Calculated properties

Q: What does r2SCAN ΔSCF on r2SCAN+rVV10 geometries give for a Cl atom (bonded to B; one of 3 alike) of gaseous boron trichloride (BCl3) (free molecule)?
A: The Cl 2p3/2 CEBE (vs. vacuum, calibrated to one measured line) is 206.88 eV, the Cl 2p3/2 core-level shift with respect to H-bound Cl in gaseous HCl is -0.51 eV, the Cl 2p3/2 CLS in the initial-state approximation, relative to Cl bonded to H in isolated HCl molecules is 0.41 eV and the final-state term of ΔBE(Cl 2p3/2) vs. gas-phase HCl (reference Cl bonded to H) is -0.92 eV.

Q: What does PBEsol ΔSCF on r2SCAN+rVV10 geometries give for a Cl atom (bonded to Mo) of intact adsorbed MoO2Cl2 on pristine anatase TiO2(101) (adsorbate coverage of 0.86 per nm²) (remark: its lab check passed, but had no case like this; partly dissociated, with a bond stretched by over 18%)?
A: The Cl 2p3/2 core-electron binding energy (CEBE) from the adsorbate-free substrate's vacuum level on a scale anchored to one measured line is 204.39 eV.

Task: estimate the HSE06 ΔSCF on r2SCAN+rVV10 geometries result for a Cl atom (in Cl2H2NZr; bonded to Zr; accepting an H bond from N; Cl-Zr 2.56 Å) of the adsorbed product of the step N-ZrCl3* + NH3 → N-ZrCl2(NH2)* + HCl (earlier: ZrCl4 binds at N-H and loses Cl as HCl) on (0001)-oriented β-Si3N4 with surface concentrations of 6.0 × 10¹⁴ NH2/cm² and 6.0 × 10¹⁴ NH/cm² (adsorbate coverage of 0.67 per nm²) (remark: its lab check passed, but had no case like this; the product may have lower forms).
Answer: Cl 2p3/2 core-electron binding energy (CEBE) from the adsorbate-free substrate's vacuum level on a scale anchored to one measured line 201.60 eV

Task: estimate the r2SCAN ΔSCF on r2SCAN+rVV10 geometries result for a Cl atom (in Cl3Hf; bonded to Hf, and to Ti of the surface; one of 3 alike) of the adsorbed product of the step HfCl4 → HfCl3* + Cl* on bare TiN (100) substrate (adsorbate coverage of 0.86 per nm²) (remark: its lab check passed, but had no case like this; the program warned about the relaxation's electronic state; the product may have lower forms).
Answer: Cl 2p3/2 binding energy (referenced to the Fermi level, calibrated to one measured line) 199.88 eV

Task: estimate the PBEsol ΔSCF on r2SCAN+rVV10 geometries result for a Cl atom (bonded to Hf; one of 4 alike) of intact adsorbed HfCl4 on NH2- and H-passivated Si(100)-2×1 (one of each per dimer, NH2 lining one side of the row and H the other) (adsorbate coverage of 0.85 per nm²) (remark: its lab check passed, but had no case like this).
Answer: Cl 2p3/2 core-electron binding energy (CEBE) from the adsorbate-free substrate's vacuum level on a scale anchored to one measured line 202.73 eV

Q: What does r2SCAN ΔSCF on r2SCAN+rVV10 geometries give for a Cl atom (in ClOS; bonded to S; accepting an H bond from O) of reacted SOCl2 (split into ClO2S (with O from the slab, on Hf) and Cl (on Hf)) on non-crystalline HfO2 carrying 6.7 OH per nm² of surface (adsorbate coverage of 0.84 per nm²) (remark: its lab check passed, but had no case like this; one small patch, and a learned potential made the glass; other products may be lower)?
A: The Cl 2p3/2 core-electron binding energy (CEBE) from the adsorbate-free substrate's vacuum level on a scale anchored to one measured line is 202.84 eV.

Task: estimate the RPBE ΔSCF on r2SCAN+rVV10 geometries result for a Cl atom (bonded to Al and 2 Ni of the surface) of reacted GeCl4 (split into Cl3Ge (on Al and Ni) and Cl (on Al and Ni)) on bare NiAl (110) substrate (adsorbate coverage of 1.08 per nm²) (remark: its lab check passed, but had no case like this; other products may be lower).
Answer: Cl 2p3/2 binding energy (referenced to the Fermi level, calibrated to one measured line) 198.90 eV

Task: estimate the r2SCAN ΔSCF on r2SCAN+rVV10 geometries result for a Cl atom (in Cl4Ta; bonded to Ta, and to Ru of the surface; one of 3 alike) of the adsorbed product of the step TaCl5 → TaCl4* + Cl* on adsorbate-free Ru (0001) facet (adsorbate coverage of 0.99 per nm²) (remark: its lab check passed, but had no case like this; the product may have lower forms).
Answer: Cl 2p3/2 binding energy (referenced to the Fermi level, calibrated to one measured line) 198.83 eV

Q: What does r2SCAN ΔSCF on r2SCAN+rVV10 geometries give for a Cl atom (bonded to Si; Cl-Si 2.09 Å; one of 2 alike) of intact adsorbed SiCl4 on bare amorphous InGaZnO4 (coverage 0.86 per nm²) (remark: its lab check passed, but had no case like this; one small patch, and a learned potential made the glass; at best metastable, as a reacted form is lower)?
A: The Cl 2p3/2 core-electron binding energy (CEBE) from the adsorbate-free substrate's vacuum level on a scale anchored to one measured line is 205.16 eV.

Q: What does r2SCAN ΔSCF on r2SCAN+rVV10 geometries give for a Cl atom (in Cl2Ta; bonded to Ta; accepting an H bond from O) of the adsorbed product of the step O-H* + (O)2TaCl3* → (O)3TaCl2* + HCl (earlier: TaCl5 binds at O-H and loses Cl as HCl, then the grafted group loses Cl as HCl to another O-H) on non-crystalline SiO2 carrying 4.1 OH per nm² of surface (adsorbate coverage of 0.69 per nm²) (remark: its lab check passed, but had no case like this; one small patch, and a learned potential made the glass; the surface is metastable, as it has a lower form; the product may have lower forms)?
A: The Cl 2p3/2 core-electron binding energy (CEBE) from the adsorbate-free substrate's vacuum level on a scale anchored to one measured line is 204.95 eV.

Task: estimate the RPBE ΔSCF on r2SCAN+rVV10 geometries result for a Cl atom (in ClMoO2; bonded to Mo) of the adsorbed product of the step MoO2Cl2 → MoO2Cl* + Cl* on adsorbate-free Pt (111) facet (adsorbate coverage of 0.94 per nm²) (remark: its lab check passed, but had no case like this; the program warned about the relaxation's electronic state; the product may have lower forms).
Answer: Cl 2p3/2 binding energy (referenced to the Fermi level, calibrated to one measured line) 198.27 eV

Task: estimate the RPBE ΔSCF on r2SCAN+rVV10 geometries result for a Cl atom (in ClH2Si; bonded to Si, and to Ni of the surface) of reacted SiH2Cl2 (split into ClH2Si (on Ni and Si) and Cl (on Si)) on bare NiSi(010), in the setting Pnma, whose b is the shortest axis (coverage 0.89 per nm²) (remark: its lab check passed, but had no case like this; the thin slab distorts; the surface is metastable, as it has a lower form; other products may be lower).
Answer: Cl 2p3/2 binding energy (referenced to the Fermi level, calibrated to one measured line) 199.46 eV

Task: estimate the HSE06 ΔSCF on r2SCAN+rVV10 geometries result for a Cl atom (bonded to 2 Zr of the surface) of reacted SiMe3Cl (split into C3H9Si (on O) and Cl (on Zr)) on bare monoclinic-phase ZrO2 (-111) substrate (adsorbate coverage of 0.75 per nm²) (remark: its lab check passed, but had no case like this; other products may be lower).
Answer: Cl 2p3/2 core-electron binding energy (CEBE) from the adsorbate-free substrate's vacuum level on a scale anchored to one measured line 203.15 eV

Task: estimate the PBEsol ΔSCF on r2SCAN+rVV10 geometries result for a Cl atom (in Cl5Si2; bonded to Si; one of 5 alike) of reacted Si2Cl6 (split into Cl5H2NSi2 (with NH2 from the slab, with no bond to the surface) and Cl (on Al)) on AlN(0001), with NH2 on three in four of the top Al atoms and NH3 on the rest (coverage 1.00 per nm²) (remark: its lab check passed, but had no case like this; the slab has an unscreened polarization field; the slab's own field lowers the top's lines by roughly 0.55 eV against the substrate's; other products may be lower).
Answer: Cl 2p3/2 core-electron binding energy (CEBE) from the adsorbate-free substrate's vacuum level on a scale anchored to one measured line 204.53 eV

Task: estimate the PBEsol ΔSCF on r2SCAN+rVV10 geometries result for a Cl atom (bonded to W; one of 3 alike) of intact adsorbed WCl6 on bare RuAl(110) (coverage 1.00 per nm²) (remark: its lab check passed, but had no case like this; at best metastable, as a reacted form is lower; a charge-transfer final state, so the main line may lie higher).
Answer: Cl 2p3/2 binding energy (referenced to the Fermi level, calibrated to one measured line) 198.08 eV

Task: estimate the r2SCAN ΔSCF on r2SCAN+rVV10 geometries result for a Cl atom (bonded to Mo; one of 2 alike) of intact adsorbed MoO2Cl2 on bare GaAs(110) (coverage 0.74 per nm²) (remark: its lab check passed, but had no case like this; less sure, as electrons probably drifted into a level that the hole pulls down).
Answer: Cl 2p3/2 core-electron binding energy (CEBE) from the adsorbate-free substrate's vacuum level on a scale anchored to one measured line 203.30 eV

Task: estimate the r2SCAN ΔSCF on r2SCAN+rVV10 geometries result for a Cl atom (bonded to Ti; one of 2 alike) of intact adsorbed TiCl4 on adsorbate-free Al (111) facet (adsorbate coverage of 0.91 per nm²) (remark: its lab check passed, but had no case like this).
Answer: Cl 2p3/2 binding energy (referenced to the Fermi level, calibrated to one measured line) 197.97 eV

Task: estimate the PBEsol ΔSCF on r2SCAN+rVV10 geometries result for a Cl atom (in Cl4Ta; bonded to Ta) of reacted TaCl5 (split into Cl4Ta (on W) and Cl (on W)) on adsorbate-free W (110) facet (adsorbate coverage of 0.88 per nm²) (remark: its lab check passed, but had no case like this; other products may be lower).
Answer: Cl 2p3/2 binding energy (referenced to the Fermi level, calibrated to one measured line) 198.49 eV

Task: estimate the PBEsol ΔSCF on r2SCAN+rVV10 geometries result for a Cl atom (in Cl3Ti; bonded to Ti) of the adsorbed product of the step TiCl4 → TiCl3* + Cl* on Mo(110), with half a layer of O in threefold hollows (2×1) (coverage 0.89 per nm²) (remark: its lab check passed, but had no case like this; the product may have lower forms).
Answer: Cl 2p3/2 binding energy (referenced to the Fermi level, calibrated to one measured line) 198.37 eV

Q: What does RPBE ΔSCF on r2SCAN+rVV10 geometries give for a Cl atom (in Al2Cl5; bonded to 2 Al) of reacted Al2Cl6 (split into Al2Cl5 (on Cu) and Cl (on Cu)) on adsorbate-free Cu (111) facet (adsorbate coverage of 1.14 per nm²) (remark: its lab check passed, but had no case like this; other products may be lower)?
A: The Cl 2p3/2 binding energy (referenced to the Fermi level, calibrated to one measured line) is 199.74 eV.

Task: estimate the r2SCAN ΔSCF on r2SCAN+rVV10 geometries result for a Cl atom (in ClSi; bonded to Si) of reacted SiCl2 (split into ClSi (on Rh) and Cl (on Rh)) on bare Rh(111) (coverage 1.01 per nm²) (remark: its lab check passed, but had no case like this; other products may be lower).
Answer: Cl 2p3/2 binding energy (referenced to the Fermi level, calibrated to one measured line) 198.99 eV

Task: estimate the r2SCAN ΔSCF on r2SCAN+rVV10 geometries result for a Cl atom (in Cl3Hf; bonded to Hf, and to Al of the surface) of the adsorbed product of the step O-H* + HfCl4 → O-HfCl3* + HCl on non-crystalline Al2O3 carrying 7.2 OH per nm² of surface (adsorbate coverage of 0.90 per nm²) (remark: its lab check passed, but had no case like this; one small patch, and a learned potential made the glass; the surface is metastable, as it has a lower form; the product may have lower forms).
Answer: Cl 2p3/2 core-electron binding energy (CEBE) from the adsorbate-free substrate's vacuum level on a scale anchored to one measured line 203.61 eV

Q: What does r2SCAN ΔSCF on r2SCAN+rVV10 geometries give for a Cl atom (bonded to Ga, and to Ir of the surface; one of 2 alike) of intact adsorbed GaCl3 on adsorbate-free Ir (111) facet (adsorbate coverage of 0.98 per nm²) (remark: its lab check passed, but had no case like this; at best metastable, as a reacted form is lower)?
A: The Cl 2p3/2 binding energy (referenced to the Fermi level, calibrated to one measured line) is 198.05 eV.

Q: What does PBEsol ΔSCF on r2SCAN+rVV10 geometries give for a Cl atom (in C2H6AlCl; bonded to Al, and to Ti of the surface) of reacted AlMe2Cl (inserted into a surface bond) on bare, unpassivated (001) surface of the C54 polymorph of TiSi2 (adsorbate coverage of 0.64 per nm²) (remark: its lab check passed, but had no case like this; the thin slab distorts; the surface is metastable, as it has a lower form; other products may be lower)?
A: The Cl 2p3/2 binding energy (referenced to the Fermi level, calibrated to one measured line) is 199.18 eV.

Task: estimate the HSE06 ΔSCF on r2SCAN+rVV10 geometries result for a Cl atom (bonded to Ge of the surface) of reacted BCl3 (split into BCl2 (on Ge) and Cl (on Ge)) on bare Ge(100), with buckled dimers (p(2×2)) (coverage 0.78 per nm²) (remark: its lab check passed, but had no case like this; other products may be lower).
Answer: Cl 2p3/2 core-electron binding energy (CEBE) from the adsorbate-free substrate's vacuum level on a scale anchored to one measured line 203.03 eV